First-principles data

amorphous Ta2O5 with 4.7 OH per nm², reaction O-H* + HfCpCl3 → O-HfCl3* + CpH (HfCpCl3 = trichloro(cyclopentadienyl)hafnium), 1.27 nm² cell by r2SCAN+rVV10 (remark: this method missed its lab check on barriers; includes a surface proton's move; one patch of a glass that a learned potential made; other bonds change too; the slab has a lower form) => surface reaction barrier starting from the adsorbed state 1.36 eV
H interstitial defect in a low-density amorphous InGaZnO₄ network (4.75 g cm⁻³), 168-atom sample no. 8 by DD-PBE0 (remark: a learned potential made the glass; the activation energy is too high, to judge by measurements) => percolation threshold energy for long-range hopping above the most stable site, charge state +1 1.91 eV
HfN (Fm-3m), Mn on N's site by DFT-r2SCAN (remark: not checked against measurements) => defect formation energy of dissolved Mn, chemical potentials set by bulk Mn and N₂ 7.68 eV
Y on Se's site in free-standing monolayer 1T-PtSe2 by dielectric-dependent range-separated hybrid r2SCAN => largest stable q (signed) 1 e, most negative stable charge state -1 e
α-quartz SiO₂, Os_{Si} center, net spin 0 μB at charge 0 and 1 μB at charge -1, in a metastable form at charge -1 by HISS (remark: the spin is unsure; a lower electronic state was found; the carrier changes its orbital on the way; a real capture probably passes through an excited state; such barriers missed their lab check, and real ones can be far lower) => Marcus electron-capture barrier, q = 0 0.22 eV, activation barrier for capture of a hole at charge -1, Marcus model 2.11 eV
reaction TiCl4* + SiH3* → TiCl3* + SiH3Cl* on Si-terminated C49-TiSi2(021) (axes a < c < b) by harmonic transition-state theory on optB88-vdW//rev-vdW-DF2 (remark: the same calculation in rev-vdW-DF2 missed its lab check on barriers; the surface itself rearranges; DFT didn't follow the whole path) => 300 °C reverse rate constant per site at unit coverages, log10(k/s⁻¹) 5.1
GaN:La (16.7 cat%), layered hexagonal structure with the layers fixed flat, clamped to the wurtzite phase's (0001) plane at +2% biaxial strain, one quasi-random Ga40La8N48 cell by DFT-PBEsol (remark: not checked against measurements) => lattice constant a 3.382 Å, unit-cell parameter c 5.180 Å
epitaxial Al strained to the in-plane lattice of Au(111), 3 monolayers by r2SCAN+rVV10 => work function 4.06 eV, shortest distance between the first layer and substrate Au atoms 2.64 Å, q_Bader per atom (first layer) 0.93 e, absolute value of the Hirshfeld-projected spin moment per atom, top layer 0.00 μB
CH₃C(CH)OH(ads) → CH₃C(CH)O(ads) + H(ads) on the Ir(111) surface by harmonic transition-state theory on rev-vdW-DF2 (remark: this method missed its lab check on barriers) => log10(k1/s⁻¹), forward step, T = 200 °C 10.5, log10(k1/s⁻¹), forward step, T = 300 °C 11.2, log10(k1/s⁻¹), forward step, T = 400 °C 11.6, 300 °C reverse rate constant per site at unit coverages, log10(k/s⁻¹) 5.0
MgO (Fm-3m), B on Mg's site next to F on O's site, in its lowest form at each charge by DFT-HSE06 (remark: not checked against measurements) => (1+/0) donor level above the valence band 5.55 eV, dε(+1/0)/dP, referenced to the VBM 46 meV/GPa, pressure derivative of the (+1/0) level depth below the conduction-band minimum 19 meV/GPa
two-atom system of uncharged V and Tl in free space, lowest electronic state found, relative to the separate atoms by scalar-relativistic CCSD(T) (remark: not checked against measurements; lacks spin-orbit coupling, which matters here) => interaction potential at an internuclear distance of 1 Å 182.2 eV, interaction potential at an internuclear distance of 1.1 Å 120.6 eV, interaction potential at an internuclear distance of 1.2 Å 81.11 eV, interaction potential at an internuclear distance of 1.3 Å 54.92 eV, interaction potential at an internuclear distance of 1.4 Å 37.16 eV, interaction potential at an internuclear distance of 1.5 Å 25.10 eV
gaseous ZrCpBr, name: bromo(cyclopentadienyl)zirconium by ωB97M-V//ωB97X-D3(BJ) (remark: a ground state's spin is unsure) => ΔE_relax (anion, neutral geometry → anion geometry) -0.06 eV
adsorbate-free Si(001)-(2x1), band of the scissor of PH2 bonded to Si (one mode per cell) at the reacting site after the step PH3(g) → PH2* + H* (at the two atoms of one dimer (bare Si and bare Si)), 2.4 nm² cell by rev-vdW-DF2 (remark: not checked against measurements; the product may have lower forms) => infrared band strength per cell for out-of-plane polarisation 1.7 km/mol
3C-SiC (F-43m), Ca on Si's site, charge -1, 1 unpaired electron, no free-carrier scattering, 1e20 defects/cm³ by PBEsol (partly with r2SCAN force constants) + T-matrix and Boltzmann transport (remark: the same calculation in r2SCAN missed its lab check on dopants that give free carriers; the defect's scattering is probably a little low; leaves out scattering by the defect's spin or reorientation; may not be converged in the phonon mesh; from a small supercell, whose images affect the defect strongly; sensitive to a small gap between the defect's levels) => phonon thermal conductivity kph at 300 K for a Casimir length of 20 nm 29.2 W m⁻¹ K⁻¹, phonon thermal conductivity kph at 300 K for a Casimir length of 100 nm 62.5 W m⁻¹ K⁻¹, phonon thermal conductivity kph at 300 K for a Casimir length of 1000 nm 96.1 W m⁻¹ K⁻¹
a parallel bilayer of PtS2 in AbC BcA stacking, sites lettered from the bottom, anions in capitals by rev-vdW-DF2 (remark: not checked against measurements) => interlayer shear mode of rigid layers 13.9 1/cm, rigid-layer breathing mode frequency 30.5 1/cm
AlN, Ti_{Al} center, charge +1 by DFT-HSE06 => on-site force constant of Ti along the softest direction 25.9 eV/Å², middle eigenvalue of the on-site force-constant matrix of Ti 32.0 eV/Å², largest eigenvalue of the on-site force-constant matrix of Ti 32.0 eV/Å²
P_Ni in the outermost plane of δ-Ni₂Si(100) (Ni termination), axes b < a < c by rev-vdW-DF2 (remark: this method missed its lab check on pure metals; metastable, as the impurity lies lower away from the site) => E_seg (vs. equivalent site 4.4 Å deep, negative when this site is preferred) -2.33 eV
Y-for-Mo substitution in a freestanding 2H-phase MoSe₂ monolayer by DFT-HSE06 (remark: such sites, shapes and spins missed their lab check) => nearest-neighbour Y–Se distance in charge state +1 2.72 Å, net Bader charge of Y in the +1 charge state 1.76 e, nearest-neighbour Y–Se distance in charge state 0 2.73 Å, net Bader charge of Y in the 0 charge state 1.75 e, nearest-neighbour Y–Se distance in charge state -1 2.72 Å, net Bader charge of Y in the -1 charge state 1.73 e
Ru (0001), bare, reaction [C5H9O2]* + HfCp(NMe2)3 → NMe2* + [C5H9O2]Hf(C5H5)(NMe2)2* (HfCp(NMe2)3 = (cyclopentadienyl)tris(dimethylamido)hafnium) at a full inhibitor layer of pivalic acid (bound by tBuCOOH → C5H9O2* + ½ H2; 3.8 per nm²), 1.57 nm² cell, gas at 10 Pa by transition-state theory on rev-vdW-DF2//r2SCAN+rVV10 (remark: not checked against measurements; from a constrained structure, not a true saddle; its electronic state is in doubt; with estimated vibrations) => log k (base 10, k in s⁻¹) for the surface reaction from the adsorbed state at 250 °C -34.7
SnIrHf (P-62m), r2SCAN structure by r2SCAN + spin-orbit coupling => average carrier speed at the Fermi level 6.38 ×10⁵ m/s
short-circuited capacitor of tetragonal P4mm BaTiO₃(001) with TiN(001) electrodes, 17 cation planes thick, ending in TiO2, rock-salt TiN strained to fit the film, abrupt single-domain model by TASK on r2SCAN+rVV10 geometries (remark: the same calculation in r2SCAN+rVV10 missed its lab check; the electrode is strained by up to 6.1%; carriers spilled into the film in r2SCAN+rVV10, so barriers and fields reflect a pinned band edge, not the interface; includes any change in the interface's bonding) => change in electron barrier height on polarisation reversal (pointing away from the electrode minus towards it) 0.19 eV
pristine TiN(100), C atom (in C8H10O2Ru; bonded to 3 C and Ru; one of 2 alike) of the adsorbed product of the step Ru(dmbd)(CO)3 → Ru(dmbd)(CO)2* + CO* (dmbd = 2,3-dimethylbutadiene), coverage 0.86 per nm² by r2SCAN ΔSCF on r2SCAN+rVV10 geometries (remark: its lab check passed, but had no case like this; the product may have lower forms; a charge-transfer final state, so the main line may lie higher) => carbon 1s electron binding energy below the Fermi level after calibration against a single experimental peak 285.07 eV
amorphous Si3N4 with 4.3 NH2 and 4.3 NH per nm², bis(ethylbenzene)molybdenum adsorbed on a full inhibitor layer of acetylacetone (enol) (bound by Hacac + NH2* → C5H7O2* + NH3; 3.4 per nm²), less one molecule per cell,, 1.16 nm² cell by rev-vdW-DF2//r2SCAN+rVV10 (remark: not checked against measurements; crowded by its periodic images; one patch of a glass that a learned potential made; the slab has a lower form) => E_ads of the molecule (negative = bound) -0.86 eV
wurtzite AlN with Lu on 16.7% of the cation sites, (0001) film at -2% biaxial strain, one quasi-random Al40Lu8N48 cell by DFT-PBEsol (remark: the same calculation in r2SCAN+rVV10 missed its lab check) => thickness-extensional coupling factor squared, k_t² 6.2 %
amorphous oxide with a metal composition of In:Ga:Zn = 1:1:2, Zn atom (bonded to 4 O; 3.61 Å from the defect) at interstitial H (charge +1; as a hydroxyl; nearest metals Ga at 2.3 Å, Zn at 2.4 Å, Zn at 2.5 Å, Zn at 2.6 Å and In at 3.1 Å) by DFT-r2SCAN (remark: not checked against measurements; a learned potential made the glass; without the cell's charged background, about 0.2 eV higher per unit of positive charge; with the core hole its sign may differ) => Zn 1s XPS binding energy shift (initial-state approximation) referenced to the mean of all Zn sites in the defect-free film -0.52 eV, defect-induced initial-state shift in the Zn 1s binding energy of the same atom 0.08 eV
aqueous [Sr(NO3)(H2O)8]⁺, capped square antiprismatic, singlet, ligand bound by 1 O; ligand, in any protonation state: nitrate by ωB97M-V/SMD//B3LYP-D4 with no outer waters => WBI between Sr and the ligand's donor O 0.05, Sr–Ow Wiberg bond index (min) 0.04, max. WBI(Sr–OH2) 0.05
amorphous In-Ga mixed oxide with a molar In-to-Ga ratio of 3:1, O atom (bonded to 4 In; 2.70 Å from the defect) at an O vacancy holding two H (charge +2; as one H on metal and a hydroxyl; the missing O was bonded to 1 In and 2 Ga; nearest metals In at 1.8 Å, Ga at 1.8 Å, Ga at 2.7 Å, Ga at 2.9 Å and Ga at 3.5 Å) by DFT-r2SCAN (remark: not checked against measurements; a learned potential made the glass; without the cell's charged background, about 0.2 eV higher per unit of positive charge; with the core hole its sign may differ) => O 1s XPS binding energy shift (initial-state approximation) referenced to the mean of all O sites in the defect-free film 0.16 eV, defect-induced initial-state shift in the O 1s binding energy of the same atom 0.19 eV
gaseous InF3(OMe2)⁺, doublet, in loosely held pieces, cation of: (dimethyl ether)trifluoroindium by ωB97X-D3(BJ) => minimum internuclear distance r_min(In–F) 1.890 Å, distance between the indium and oxygen atoms 4.376 Å
the reactant complex of the gas-phase ligand exchange MoCl4 + Zn(C2H5)2 → Mo(C2H5)Cl3 + Zn(C2H5)Cl, triplet by ωB97X-D3(BJ) => r_Mo–Cl (bond cleaved in the reaction) 2.27 Å, Mayer bond order for the molybdenum–chlorine bond that undergoes cleavage in the reaction 1.01, r_Zn–C (bond cleaved in the reaction) 2.07 Å, Mayer bond order for the zinc–carbon bond that undergoes cleavage in the reaction 0.62, r(Mo–C) for the bond made in the reaction 2.45 Å, MBO of the Mo–C bond that forms in the reaction 0.44
H₃PO₄-facilitated water attack on cluster-modeled SiO₂ (Si(OH)₃-OSi(OH)₃) with Si-O bond rupture in an aqueous medium, 3 further explicit waters, etchant at 1 mol/L, associative path by PBE0-D3(BJ)/SMD//B3LYP-D4 (remark: this method missed its lab check; the change with temperature is unreliable; a lower path may exist) => log₁₀(k_TST/s⁻¹) per bond (80 °C, [etchant] = 1 M) -2.2, log₁₀(k_TST/s⁻¹) per bond (160 °C, [etchant] = 1 M) -1.6
epitaxial Ta strained to the in-plane lattice of Pd(110) by r2SCAN+rVV10 => epitaxial strain relative to fcc (110) at the same volume per atom (positive = tensile) -6.3 %
baddeleyite-type HfO₂, Hfᵢ center, net spin 0 μB at charge +4 and 1 μB at charge +3 by DD-r2SCAN (remark: an unsure charge correction; the host also self-traps holes; such values missed their lab check) => Eem for hole capture at q = +3 (vertical, if radiative) 2.81 eV, vertical optical ionization energy, hole to the valence band, initial charge state +4 4.58 eV